Relaxed structures from a DFT study of an N vacancy near the interface of Al2SiO5 on GaN(0001)

They can include metastable forms and reference structures, such as a clean host or a free molecule. Learned potentials proposed many of the starting structures, and made any amorphous part.

A periodic cell (Al30Ga75H4N74O76Si15, charge -4, net moment 1 μB), relaxed in r2SCAN:
274
Lattice="11.4785 0 0 -0.4415 11.47 0 0.5053 -0.5656 23.5528" pbc="T T T"
N 3.585 0.93 0.003
N 0.462 1.686 0.025
N 10.278 7.861 0.042
N 7.242 8.623 0.045
N 0.986 10.164 0.036
N 2.687 3.982 0.058
N 8.072 5.564 0.054
N 9.399 10.891 0.081
Ga 8.458 0.725 0.517
Ga 5.38 1.502 0.495
Ga 10.674 3.032 0.616
Ga 7.56 3.746 0.555
Ga 4.494 4.522 0.589
Ga 1.406 5.303 0.636
Ga 9.872 6.019 0.616
Ga 6.697 6.838 0.64
Ga 3.632 7.539 0.569
Ga 5.848 9.849 0.589
Ga 2.813 10.57 0.615
Ga 2.236 2.203 0.691
Ga 0.578 8.353 0.664
Ga 8.945 9.107 0.742
Ga -0.323 11.432 0.775
N 8.476 0.689 2.476
N 5.405 1.447 2.46
N 10.614 3.057 2.492
N 7.564 3.762 2.499
N 4.492 4.502 2.546
N 3.611 7.558 2.538
N 5.848 9.883 2.538
N 2.3 2.194 2.583
N 1.417 5.296 2.572
N 9.814 6.07 2.558
N 6.717 6.823 2.583
N 0.563 8.349 2.586
N 8.958 9.128 2.649
N 2.761 10.613 2.554
N 0.121 -0.021 2.679
Ga 6.728 0.194 3.184
Ga 3.64 0.931 3.202
Ga 8.895 2.485 3.159
Ga 5.817 3.229 3.173
Ga 2.728 3.968 3.23
Ga 11.12 4.77 3.222
Ga 8.043 5.532 3.189
Ga 4.94 6.281 3.193
Ga 1.872 7.056 3.249
Ga 7.17 8.607 3.23
Ga 4.079 9.34 3.201
Ga 10.277 7.831 3.251
Ga 0.996 10.147 3.276
Ga 9.394 10.934 3.277
Ga 0.482 1.852 3.452
N 6.767 0.155 5.142
N 3.733 0.861 5.136
N 8.841 2.463 5.1
N 5.819 3.222 5.127
N 8.046 5.524 5.143
N 4.945 6.252 5.145
N 2.705 3.882 5.181
N 11.123 4.74 5.161
N 1.873 7.015 5.19
N 10.276 7.813 5.193
N 7.187 8.586 5.176
N 4.097 9.308 5.157
N 1.013 10.074 5.202
N 9.457 10.908 5.21
Ga 10.76 2.772 5.597
Ga 8.542 0.68 5.791
Ga 5.431 1.432 5.777
Ga 2.17 1.941 5.786
Ga 7.587 3.735 5.764
Ga 4.462 4.454 5.777
Ga 1.419 5.199 5.79
Ga 9.826 6.011 5.787
Ga 6.71 6.791 5.772
Ga 3.643 7.533 5.801
Ga 0.566 8.322 5.837
Ga 8.973 9.126 5.81
Ga 5.85 9.853 5.795
Ga 2.771 10.591 5.819
Ga 0.274 0.118 5.927
N 5.403 1.441 7.739
N 10.726 2.948 7.704
N 7.611 3.721 7.73
N 4.514 4.493 7.739
N 9.84 6.026 7.742
N 6.712 6.782 7.733
N 8.517 0.664 7.761
N 1.448 5.251 7.755
N 3.655 7.542 7.758
N 0.584 8.324 7.805
N 8.942 9.072 7.776
N 5.84 9.851 7.761
N 2.766 10.588 7.807
N 11.577 -0.158 7.942
N 2.336 2.183 7.851
Ga 6.739 0.183 8.344
Ga 8.976 2.459 8.337
Ga 11.16 4.714 8.327
Ga 8.063 5.517 8.308
Ga 3.654 0.901 8.416
Ga 0.539 1.668 8.39
Ga 5.834 3.227 8.356
Ga 2.761 3.969 8.385
Ga 4.953 6.258 8.395
Ga 1.9 7.026 8.393
Ga 10.289 7.81 8.378
Ga 7.171 8.563 8.363
Ga 4.083 9.308 8.432
Ga 1.014 10.101 8.508
Ga 9.362 10.841 8.459
N 6.725 0.211 10.283
N 8.96 2.474 10.335
N 5.827 3.247 10.319
N 11.18 4.739 10.318
N 8.084 5.537 10.251
N 1.918 7.035 10.348
N 10.324 7.801 10.338
N 7.159 8.549 10.316
N 3.656 0.886 10.415
N 0.51 1.674 10.404
N 2.756 3.988 10.383
N 4.952 6.241 10.371
N 4.09 9.276 10.402
N 9.307 10.829 10.474
N 1.009 10.14 10.559
Ga 7.614 3.775 10.833
Ga 9.847 6.02 10.844
Ga 5.413 1.45 10.934
Ga 2.299 2.182 10.877
Ga 6.725 6.764 10.886
Ga 5.863 9.869 10.889
Ga 8.45 0.706 10.968
Ga 10.708 2.989 10.968
Ga 4.51 4.488 11.031
Ga 1.448 5.276 10.951
Ga 0.606 8.299 10.964
Ga 8.917 8.992 11.04
Ga 11.5 -0.087 11.061
Ga 3.663 7.503 11.122
Ga 2.84 10.57 11.138
H 8.96 8.573 12.521
O 6.016 10.32 12.614
O 7.575 3.843 12.698
O 9.8 5.683 12.719
O 6.837 6.416 12.694
O 5.45 1.817 12.812
O 2.239 2.106 12.767
O 1.003 8.147 12.807
O 8.337 1.104 12.856
O 11.092 3.162 12.918
O 4.175 4.169 12.93
O 1.204 5.453 12.879
O 3.599 7.08 12.926
O 3.339 10.422 12.924
O 11.082 0.377 12.952
Al 7.1 2.28 13.397
Al 0.618 1.786 13.51
Al 11.156 4.839 13.474
Al 8.19 5.436 13.488
Al 3.866 2.261 13.601
Al 2.142 6.696 13.773
Al 9.504 0.223 13.902
O 8.142 10.127 14.025
Si 6.454 10.093 14.102
Si 0.568 8.832 14.209
Al 6.356 7.057 14.29
Si 4.267 4.792 14.448
Si 2.882 10.813 14.392
O 10.507 8.899 14.484
O 1.338 10.227 14.454
O 8.133 7.056 14.629
O 3.466 0.913 14.665
O 5.965 8.666 14.666
Al 8.838 8.656 14.826
O 8.7 4.508 14.9
O 5.544 5.628 14.873
O 7.072 2.427 15.07
O 4.074 3.276 15.146
O 2.938 5.535 15.108
O 1.163 7.563 15.129
O 6.458 -0.263 15.158
O 0.785 1.727 15.194
O 11.182 5.259 15.26
O 9.706 0.775 15.499
O 3.548 10.29 15.864
Si 9.749 4.772 16.014
Al 0.094 6.757 16.446
O 8.649 9.267 16.406
Al 1.035 0.801 16.563
Si 6.629 2.45 16.561
Al 5.604 -0.351 16.652
Al 3.579 2.417 16.735
O 5.261 1.536 16.827
O 10.102 3.368 16.807
O 1.779 3.52 16.93
O 0.748 10.561 16.875
Al 9.459 1.424 17.035
Al 2.783 5.065 16.953
O 9.7 6.121 16.956
O 6.576 3.903 17.208
O 2.657 0.98 17.308
O 1.459 6.182 17.432
O 11.154 8.14 17.437
Al 2.651 10.65 17.408
O 7.714 1.588 17.494
Al 0.237 3.239 17.65
O 3.884 6.617 17.669
O 6.716 6.785 17.697
O 6.528 10.147 17.739
O 3.983 3.893 17.757
Si 8.143 9.722 17.814
O 11.31 1.397 17.868
Si 0.382 9.424 17.989
O 9.345 -0.259 18.239
Al 8.428 6.74 18.222
O 2.021 9.066 18.207
O 4.207 10.831 18.224
Si 5.325 6.907 18.49
Al 2.416 7.331 18.454
Al 5.54 4.088 18.593
O 8.435 8.454 18.793
O 11.303 4.121 19.083
Al 10.733 0.174 19.248
O 8.814 5.301 19.247
O 4.973 8.321 19.204
Al 5.445 10.071 19.211
O 11.217 10.21 19.203
O 9.168 2.537 19.279
Al 7.533 1.737 19.368
O 5.38 5.603 19.52
O 6.186 2.817 19.607
Si 9.754 4.065 19.6
O 7.065 0.092 19.951
O 2.061 6.975 20.054
O 10.674 0.919 20.886
O 5.345 10.015 21.061
O 10.114 3.77 21.218
O 1.734 -0.368 21.262
O 7.694 2.028 21.274
O 1.412 2.581 21.26
O 2.316 4.748 21.281
O 9.374 7.341 21.27
O 6.353 7.514 21.331
O 8.028 9.861 21.303
O 4.599 2.656 21.37
O 0.208 6.018 21.404
O 0.238 8.65 21.433
O 2.924 9.058 21.356
Si 6.235 2.954 21.507
O 6.696 4.497 21.457
Al 5.675 5.894 21.527
Si 2.44 6.371 21.498
O 4.064 6.699 21.471
Si 6.745 10.809 21.472
Al 9.44 2.126 21.583
Al 0.448 4.252 21.558
Al 4.599 8.458 21.582
Al 0.838 1.003 21.744
Al 7.923 8.158 21.716
Al 3.037 3.224 21.78
Si 10.858 7.325 21.845
Si 1.513 9.607 21.825
H 4.043 0.35 22.535
H 8.535 5.017 22.588
H 9.94 10.251 22.616
N 7.173 -0.327 23.225
N 2.306 6.544 23.341
N 9.446 1.934 23.423
N 6.306 2.701 23.375
N 11.688 4.197 23.463
N 5.473 5.728 23.515
N 4.628 8.743 23.502

A periodic cell (Al30Ga75H4N74O76Si15, charge -4, net moment 1 μB), relaxed in r2SCAN:
274
Lattice="11.4785 0 0 -0.4415 11.47 0 0.5053 -0.5656 23.5528" pbc="T T T"
N 0.474 1.686 0.021
N 2.698 3.994 0.042
N 10.283 7.855 0.049
N 7.246 8.622 0.048
N 0.988 10.164 0.038
N 8.079 5.563 0.06
N 9.408 10.888 0.086
Ga 8.468 0.72 0.522
Ga 5.389 1.5 0.492
Ga 10.687 3.025 0.631
Ga 7.569 3.744 0.56
Ga 4.502 4.523 0.586
Ga 1.41 5.299 0.639
Ga 9.881 6.011 0.629
Ga 6.704 6.836 0.644
Ga 3.636 7.537 0.573
Ga 5.851 9.844 0.594
Ga 2.815 10.57 0.614
Ga 2.262 2.205 0.659
Ga 0.582 8.354 0.671
Ga 8.952 9.103 0.746
Ga -0.314 11.438 0.785
N 8.481 0.68 2.475
N 5.426 1.444 2.452
N 2.358 2.202 2.531
N 10.63 3.039 2.504
N 7.573 3.757 2.5
N 4.507 4.507 2.539
N 3.611 7.556 2.542
N 5.848 9.878 2.541
N 2.761 10.61 2.55
N 1.418 5.293 2.573
N 9.824 6.057 2.57
N 6.723 6.82 2.586
N 0.564 8.349 2.593
N 8.961 9.117 2.649
N 0.125 -0.019 2.683
Ga 6.736 0.19 3.189
Ga 3.657 0.93 3.188
Ga 8.908 2.477 3.167
Ga 5.823 3.227 3.171
Ga 2.74 3.967 3.219
Ga 11.127 4.742 3.244
Ga 8.049 5.526 3.193
Ga 4.944 6.281 3.194
Ga 7.172 8.603 3.232
Ga 4.074 9.341 3.204
Ga 1.868 7.053 3.254
Ga 10.279 7.822 3.258
Ga 0.992 10.155 3.288
Ga 9.399 10.928 3.28
Ga 0.558 1.854 3.486
N 6.759 0.146 5.144
N 3.759 0.852 5.117
N 8.79 2.454 5.096
N 5.805 3.229 5.125
N 8.041 5.522 5.148
N 4.942 6.262 5.145
N 2.723 3.919 5.165
N 11.117 4.689 5.179
N 1.856 7.021 5.194
N 10.268 7.795 5.199
N 7.165 8.576 5.177
N 4.075 9.311 5.159
N 0.979 10.107 5.213
N 9.404 10.864 5.2
Ga 10.723 2.654 5.644
Ga 2.157 1.943 5.687
Ga 8.533 0.668 5.79
Ga 5.432 1.434 5.773
Ga 7.571 3.734 5.764
Ga 4.459 4.466 5.774
Ga 1.407 5.19 5.787
Ga 9.833 5.984 5.788
Ga 6.704 6.787 5.773
Ga 3.629 7.535 5.799
Ga 0.553 8.344 5.834
Ga 8.954 9.103 5.807
Ga 5.831 9.851 5.792
Ga 2.742 10.61 5.813
Ga 0.179 0.204 5.947
N 5.394 1.444 7.737
N 7.598 3.723 7.734
N 4.505 4.498 7.739
N 9.831 6.031 7.746
N 6.703 6.781 7.734
N 8.504 0.664 7.766
N 2.321 2.189 7.838
N 10.704 2.966 7.756
N 1.438 5.255 7.756
N 3.646 7.545 7.756
N 0.575 8.328 7.806
N 8.928 9.07 7.777
N 5.829 9.851 7.76
N 2.755 10.593 7.804
N 11.56 -0.161 7.978
Ga 6.727 0.185 8.342
Ga 8.96 2.46 8.349
Ga 11.15 4.723 8.337
Ga 8.056 5.518 8.308
Ga 3.634 0.913 8.399
Ga 0.529 1.674 8.377
Ga 5.821 3.23 8.353
Ga 2.749 3.967 8.376
Ga 4.943 6.261 8.393
Ga 1.889 7.028 8.387
Ga 10.279 7.814 8.376
Ga 7.158 8.563 8.362
Ga 4.069 9.314 8.426
Ga 1.002 10.106 8.503
Ga 9.347 10.839 8.463
N 6.712 0.214 10.283
N 8.944 2.476 10.348
N 5.817 3.252 10.318
N 11.172 4.75 10.331
N 8.075 5.541 10.252
N 1.909 7.04 10.345
N 10.314 7.808 10.338
N 7.147 8.552 10.315
N 3.645 0.891 10.408
N 0.501 1.68 10.407
N 2.747 3.996 10.381
N 4.943 6.246 10.369
N 4.079 9.281 10.398
N 9.29 10.829 10.482
N 1.001 10.143 10.562
Ga 7.602 3.779 10.836
Ga 9.837 6.028 10.848
Ga 5.4 1.454 10.929
Ga 2.289 2.188 10.868
Ga 6.716 6.767 10.886
Ga 5.851 9.873 10.887
Ga 11.49 -0.081 11.048
Ga 8.437 0.707 10.974
Ga 10.7 2.993 10.96
Ga 4.499 4.492 11.026
Ga 1.441 5.282 10.951
Ga 0.597 8.304 10.962
Ga 8.904 8.994 11.043
Ga 3.653 7.509 11.117
Ga 2.83 10.577 11.134
H 8.947 8.562 12.521
O 6.014 10.314 12.614
O 7.563 3.848 12.701
O 9.791 5.688 12.721
O 6.832 6.422 12.694
O 5.442 1.82 12.807
O 2.235 2.108 12.762
O 0.994 8.148 12.805
O 11.075 0.379 12.947
O 8.327 1.104 12.862
O 11.085 3.165 12.915
O 4.171 4.175 12.927
O 1.201 5.456 12.88
O 3.592 7.087 12.92
O 3.336 10.43 12.919
Al 7.091 2.283 13.397
Al 0.612 1.788 13.502
Al 11.151 4.841 13.469
Al 8.182 5.439 13.49
Al 3.859 2.264 13.598
Al 2.138 6.698 13.772
Al 9.501 0.226 13.903
O 8.139 10.128 14.027
Si 6.452 10.095 14.104
Si 0.564 8.834 14.208
Al 6.352 7.061 14.291
Si 4.265 4.794 14.445
O 1.336 10.228 14.45
Si 2.88 10.817 14.389
O 10.504 8.901 14.486
O 8.128 7.059 14.632
O 3.462 0.917 14.664
O 5.96 8.669 14.67
Al 8.835 8.659 14.829
O 8.696 4.51 14.9
O 5.542 5.63 14.871
O 7.064 2.429 15.07
O 4.071 3.279 15.143
O 2.938 5.539 15.106
O 1.161 7.566 15.128
O 6.456 -0.26 15.158
O 0.782 1.726 15.187
O 11.18 5.262 15.256
O 9.703 0.778 15.502
O 3.545 10.293 15.861
Si 9.748 4.774 16.011
Al 0.094 6.758 16.445
O 8.648 9.271 16.409
Al 1.031 0.798 16.555
Si 6.625 2.45 16.562
Al 5.603 -0.349 16.653
Al 3.574 2.419 16.732
O 5.256 1.537 16.828
O 10.104 3.368 16.799
O 1.783 3.521 16.922
O 0.745 10.559 16.872
Al 9.457 1.432 17.036
Al 2.785 5.067 16.952
O 9.699 6.121 16.955
O 6.575 3.904 17.208
O 2.652 0.98 17.304
O 1.46 6.183 17.431
O 11.154 8.138 17.439
Al 2.649 10.651 17.406
O 7.709 1.585 17.491
Al 0.24 3.238 17.642
O 3.885 6.618 17.671
O 6.717 6.784 17.701
O 6.528 10.148 17.744
O 3.983 3.893 17.758
Si 8.143 9.723 17.818
O 11.312 1.397 17.863
Si 0.381 9.424 17.988
O 9.343 -0.257 18.245
Al 8.429 6.738 18.224
O 2.02 9.068 18.206
O 4.205 10.83 18.224
Si 5.326 6.906 18.494
Al 2.415 7.332 18.456
Al 5.541 4.088 18.594
O 8.437 8.453 18.794
O 11.308 4.121 19.074
Al 10.735 0.178 19.246
O 8.819 5.298 19.247
O 4.973 8.321 19.207
Al 5.444 10.071 19.213
O 11.217 10.213 19.202
O 9.175 2.535 19.259
Al 7.541 1.736 19.367
O 5.379 5.602 19.523
O 6.197 2.82 19.607
Si 9.76 4.061 19.593
O 7.068 0.095 19.961
O 2.062 6.981 20.057
O 10.679 0.921 20.886
O 5.348 10.014 21.065
O 10.122 3.763 21.212
O 1.736 -0.372 21.26
O 7.708 2.036 21.271
O 1.421 2.58 21.256
O 2.317 4.751 21.271
O 9.378 7.336 21.276
O 6.356 7.515 21.332
O 8.033 9.857 21.303
O 4.609 2.659 21.364
O 0.213 6.017 21.408
O 0.239 8.647 21.439
O 2.927 9.058 21.361
Si 6.246 2.957 21.505
O 6.702 4.501 21.458
Al 5.678 5.895 21.532
Si 2.441 6.373 21.5
O 4.066 6.697 21.474
Si 6.751 10.803 21.476
Al 9.45 2.124 21.594
Al 0.453 4.25 21.561
Al 4.602 8.456 21.585
Al 0.846 1.003 21.742
Al 7.927 8.155 21.719
Al 3.046 3.231 21.769
Si 1.514 9.605 21.829
Si 10.861 7.321 21.852
H 4.074 0.323 22.51
H 8.546 5.018 22.593
H 9.951 10.247 22.621
N 7.183 -0.332 23.228
N 2.309 6.543 23.344
N 9.455 1.929 23.431
N 6.316 2.7 23.372
N 4.108 0.354 23.531
N 11.693 4.191 23.465
N 5.48 5.731 23.517
N 4.633 8.74 23.505

A periodic cell (Al30Ga75H4N74O76Si15, charge -3), relaxed in r2SCAN:
274
Lattice="11.4785 0 0 -0.4415 11.47 0 0.5053 -0.5656 23.5528" pbc="T T T"
N 3.553 0.949 0.047
N 0.44 1.693 0.04
N 10.267 7.875 0.045
N 7.23 8.628 0.046
N 0.975 10.171 0.044
N 2.667 3.969 0.088
N 8.055 5.573 0.054
N 9.383 10.9 0.084
Ga 8.442 0.74 0.504
Ga 5.36 1.509 0.505
Ga 7.544 3.753 0.543
Ga 10.645 3.047 0.594
Ga 4.476 4.527 0.599
Ga 1.398 5.313 0.638
Ga 9.854 6.034 0.606
Ga 6.68 6.844 0.637
Ga 3.622 7.547 0.564
Ga 5.838 9.856 0.583
Ga 2.802 10.576 0.619
Ga 2.194 2.208 0.743
Ga 0.57 8.358 0.662
Ga 8.93 9.116 0.741
Ga -0.34 11.434 0.774
N 8.463 0.702 2.473
N 5.375 1.454 2.475
N 10.581 3.089 2.475
N 7.545 3.771 2.495
N 9.796 6.092 2.549
N 3.606 7.567 2.537
N 5.841 9.892 2.534
N 4.469 4.5 2.559
N 1.412 5.306 2.575
N 6.703 6.831 2.582
N 0.555 8.355 2.586
N 2.754 10.621 2.562
N 0.108 -0.013 2.686
N 2.218 2.189 2.663
N 8.949 9.143 2.651
Ga 8.868 2.498 3.149
Ga 6.713 0.201 3.18
Ga 3.615 0.936 3.221
Ga 5.803 3.235 3.175
Ga 2.709 3.975 3.248
Ga 11.108 4.809 3.193
Ga 8.03 5.542 3.181
Ga 4.93 6.285 3.192
Ga 1.871 7.067 3.246
Ga 10.267 7.847 3.246
Ga 7.162 8.614 3.226
Ga 4.079 9.345 3.198
Ga 0.995 10.144 3.265
Ga 9.377 10.944 3.278
Ga 0.373 1.862 3.417
N 6.767 0.165 5.139
N 8.888 2.471 5.102
N 5.831 3.219 5.129
N 11.134 4.8 5.135
N 8.048 5.527 5.136
N 4.948 6.249 5.145
N 3.7 0.875 5.16
N 2.697 3.864 5.2
N 1.89 7.017 5.187
N 10.281 7.832 5.188
N 7.201 8.595 5.173
N 4.115 9.31 5.155
N 1.049 10.046 5.193
N 9.493 10.94 5.219
Ga 10.786 2.887 5.523
Ga 8.544 0.687 5.787
Ga 5.426 1.435 5.781
Ga 7.601 3.736 5.761
Ga 4.472 4.452 5.781
Ga 1.436 5.214 5.79
Ga 9.817 6.038 5.779
Ga 6.715 6.796 5.769
Ga 3.657 7.535 5.804
Ga 0.577 8.305 5.838
Ga 8.983 9.142 5.811
Ga 5.865 9.856 5.797
Ga 2.798 10.578 5.829
Ga 0.34 0.027 5.908
Ga 2.195 1.962 5.884
N 10.761 2.915 7.612
N 5.415 1.436 7.739
N 7.629 3.715 7.723
N 4.528 4.487 7.74
N 1.463 5.245 7.75
N 9.852 6.013 7.731
N 6.723 6.779 7.729
N 8.531 0.659 7.75
N 3.665 7.537 7.757
N 0.595 8.32 7.801
N 8.957 9.067 7.772
N 5.853 9.848 7.76
N 2.779 10.582 7.81
N 11.595 -0.158 7.902
N 2.36 2.176 7.885
Ga 6.753 0.179 8.343
Ga 8.999 2.452 8.309
Ga 11.175 4.695 8.298
Ga 8.072 5.514 8.304
Ga 3.681 0.886 8.439
Ga 0.556 1.658 8.396
Ga 5.85 3.221 8.359
Ga 2.781 3.975 8.399
Ga 4.966 6.255 8.398
Ga 1.911 7.022 8.396
Ga 10.301 7.799 8.376
Ga 7.182 8.559 8.364
Ga 4.098 9.3 8.437
Ga 9.378 10.836 8.447
Ga 1.027 10.094 8.509
N 8.094 5.529 10.242
N 6.74 0.206 10.277
N 8.984 2.471 10.305
N 5.84 3.238 10.319
N 11.188 4.718 10.287
N 1.926 7.026 10.345
N 10.336 7.788 10.329
N 7.171 8.544 10.316
N 3.671 0.876 10.425
N 0.521 1.666 10.39
N 2.768 3.983 10.386
N 4.962 6.234 10.369
N 4.102 9.268 10.403
N 1.018 10.134 10.547
N 9.325 10.824 10.454
Ga 7.63 3.765 10.825
Ga 9.859 6.006 10.832
Ga 5.431 1.442 10.944
Ga 2.312 2.175 10.879
Ga 1.452 5.267 10.946
Ga 6.736 6.756 10.884
Ga 5.876 9.864 10.892
Ga 8.468 0.703 10.951
Ga 10.721 2.98 10.97
Ga 4.524 4.482 11.039
Ga 0.614 8.291 10.962
Ga 8.932 8.985 11.03
Ga 11.512 -0.094 11.059
Ga 3.672 7.494 11.124
Ga 2.851 10.558 11.142
H 8.994 8.576 12.51
O 6.012 10.336 12.611
O 7.596 3.827 12.688
O 9.81 5.667 12.703
O 6.842 6.396 12.687
O 8.357 1.098 12.836
O 5.466 1.811 12.815
O 2.247 2.093 12.763
O 1.004 8.145 12.799
O 11.098 0.366 12.937
O 11.103 3.15 12.906
O 4.18 4.157 12.93
O 1.2 5.444 12.869
O 3.599 7.064 12.921
O 3.336 10.4 12.924
Al 7.119 2.27 13.399
Al 0.628 1.775 13.511
Al 11.158 4.826 13.479
Al 8.201 5.426 13.481
Al 3.876 2.248 13.601
Al 2.144 6.68 13.772
Al 9.514 0.203 13.882
O 8.146 10.113 14.008
Si 6.458 10.086 14.095
Si 0.569 8.823 14.205
Al 6.361 7.042 14.284
Si 4.27 4.779 14.449
Si 2.885 10.798 14.393
O 10.508 8.891 14.481
O 1.34 10.215 14.458
O 8.14 7.043 14.617
O 5.968 8.654 14.643
O 3.473 0.898 14.658
Al 8.839 8.645 14.821
O 8.715 4.496 14.89
O 5.547 5.617 14.871
O 7.1 2.412 15.075
O 4.08 3.263 15.145
O 2.936 5.518 15.104
O 1.163 7.549 15.118
O 6.47 -0.275 15.159
O 0.789 1.726 15.192
O 11.184 5.249 15.262
O 9.716 0.76 15.476
O 3.553 10.281 15.864
Si 9.749 4.764 16.018
Al 0.091 6.756 16.441
O 8.633 9.253 16.398
Al 5.609 -0.362 16.649
Al 1.049 0.821 16.573
Si 6.652 2.45 16.565
Al 3.607 2.409 16.739
O 5.287 1.53 16.829
O 10.091 3.365 16.828
O 0.753 10.578 16.881
Al 9.47 1.39 17.013
O 1.761 3.52 16.951
Al 2.771 5.056 16.954
O 9.696 6.118 16.955
O 6.584 3.904 17.209
O 2.674 0.985 17.308
O 1.454 6.183 17.43
O 11.152 8.149 17.418
Al 2.654 10.649 17.406
O 7.745 1.608 17.512
Al 11.701 3.246 17.675
O 3.986 3.893 17.748
O 3.881 6.618 17.668
O 6.709 6.79 17.696
O 6.527 10.146 17.738
Si 8.14 9.716 17.808
O 11.302 1.399 17.875
Si 0.383 9.427 17.981
O 9.355 -0.267 18.222
Al 8.421 6.745 18.215
O 2.02 9.065 18.199
O 4.209 10.83 18.222
Al 2.412 7.331 18.448
Si 5.319 6.91 18.49
Al 5.54 4.093 18.589
O 8.434 8.456 18.794
O 11.289 4.128 19.11
Al 10.733 0.164 19.25
O 4.97 8.322 19.213
Al 5.444 10.072 19.21
O 11.222 10.205 19.205
O 8.801 5.316 19.253
Al 7.513 1.74 19.379
O 9.147 2.551 19.381
O 5.375 5.606 19.523
O 6.163 2.816 19.611
Si 9.741 4.091 19.63
O 7.069 0.085 19.947
O 2.059 6.975 20.049
O 10.665 0.918 20.886
O 5.335 10.022 21.063
O 10.104 3.811 21.25
O 1.73 -0.353 21.278
O 7.648 2.005 21.3
O 1.392 2.588 21.279
O 2.314 4.747 21.3
O 9.37 7.338 21.275
O 6.343 7.514 21.337
O 8.02 9.866 21.317
O 4.577 2.639 21.388
O 0.233 6.042 21.422
O 0.224 8.669 21.439
O 2.911 9.063 21.362
Al 9.414 2.147 21.537
Si 6.21 2.948 21.517
O 6.673 4.49 21.465
Al 5.659 5.894 21.521
Si 2.42 6.375 21.498
O 4.048 6.704 21.479
Si 6.735 10.814 21.474
Al 0.441 4.264 21.565
Al 4.588 8.461 21.575
Al 7.915 8.158 21.713
Al 0.818 1.009 21.753
Al 3.02 3.217 21.802
Si 10.854 7.34 21.848
Si 1.504 9.618 21.829
H 3.991 0.392 22.58
H 8.517 5.025 22.587
H 9.926 10.258 22.618
N 7.154 -0.321 23.231
N 9.428 1.946 23.397
N 6.285 2.707 23.392
N 2.299 6.549 23.35
N 11.678 4.213 23.472
N 5.456 5.729 23.519
N 4.616 8.752 23.503
